DFT results

Ti4Ni2O in No. 160 by r²SCAN (remark: the magnetic order is undecided) → site magnetic moment (max.) 0.47 μ_B, net magnetization 0.33 T, modulus of the electron spin polarization P(E_F) 35 %, energy of the lowest non-ferromagnetic order relative to the ferromagnetic state 2 meV per magnetic atom
CrB in No. 63 by r²SCAN → site magnetic moment (max.) 0.59 μ_B, net magnetization 0.00 T, modulus of the electron spin polarization P(E_F) 0.00 %, energy of the lowest non-ferromagnetic order relative to the ferromagnetic state -8 meV per magnetic atom
Sr3Mo4O12 in No. 229 by r²SCAN → site magnetic moment (max.) 0.72 μ_B, net magnetization 0.00 T, modulus of the electron spin polarization P(E_F) 21 %, energy of the lowest non-ferromagnetic order relative to the ferromagnetic state 12 meV per magnetic atom
W2Co3Ge in No. 194 by r²SCAN → site magnetic moment (max.) 1.14 μ_B, net magnetization 0.00 T, modulus of the electron spin polarization P(E_F) 0.00 %, energy of the lowest non-ferromagnetic order relative to the ferromagnetic state -16 meV per magnetic atom
MgVSiO4 in No. 74 by r²SCAN → site magnetic moment (max.) 2.07 μ_B, net magnetization 0.00 T, energy of the lowest non-ferromagnetic order relative to the ferromagnetic state -306 meV per magnetic atom
Ti2PtBe in No. 59 by r²SCAN (remark: the magnetic order is undecided) → site magnetic moment (max.) 0.63 μ_B, net magnetization 0.00 T, modulus of the electron spin polarization P(E_F) 0.00 %, energy of the lowest non-ferromagnetic order relative to the ferromagnetic state -3.4 meV per magnetic atom
Ti3N in No. 166 by r²SCAN → site magnetic moment (max.) 0.43 μ_B, net magnetization 0.00 T, modulus of the electron spin polarization P(E_F) 0.00 %, energy of the lowest non-ferromagnetic order relative to the ferromagnetic state -6 meV per magnetic atom
SrSc6Bi3 in No. 99 by r²SCAN (remark: the magnetic order is undecided) → site magnetic moment (max.) 0.59 μ_B, net magnetization 0.00 T, modulus of the electron spin polarization P(E_F) 0.00 %, energy of the lowest non-ferromagnetic order relative to the ferromagnetic state -4 meV per magnetic atom